Computed values

Crystal	Symmetry	Functional	Density [g/cm³]	Energy above competing phases [meV/atom]	Cohesive energy [eV/atom]
orthorhombic Rb2CuPtO4	Cmmm	DFT (r2SCAN)	6.94	81	3.83